Computed values

isolated slab with 5 metal-atom layers built from bulk P21/c ZrO2 in the (111) orientation, 2×1 surface cell, no adsorbates by r2SCAN+rVV10 (remark: not checked against measurements) => ECN of cation layer 1 from each surface, averaged over the two sides 5.5, ECN of cation layer 2 from each surface, averaged over the two sides 6.7, ECN of cation layer 3 from each surface, averaged over the two sides 6.7
a free-standing (-101) film of 8 cation layers cut from monoclinic (P21/c) Hf0.5Zr0.5O2, Hf and Zr in alternate planes, with 3 H2O taken up on each face per 35 Å² cell by r2SCAN+rVV10 (remark: not checked against measurements) => ECN of cation layer 1 from each surface, averaged over the two sides 6.6, ECN of cation layer 2 from each surface, averaged over the two sides 6.5, ECN of cation layer 3 from each surface, averaged over the two sides 6.7, ECN of cation layer 4 from each surface, averaged over the two sides 6.7
unsupported (101) nanosheet comprising 8 cationic layers of t-HfO2 (P42/nmc), orientation given in the axes of a 3.6 × 3.6 × 5.2 Å cell, both faces clean by r2SCAN+rVV10 (remark: not checked against measurements) => ECN of cation layer 1 from each surface, averaged over the two sides 6.2, ECN of cation layer 2 from each surface, averaged over the two sides 7.0, ECN of cation layer 3 from each surface, averaged over the two sides 6.9, ECN of cation layer 4 from each surface, averaged over the two sides 6.8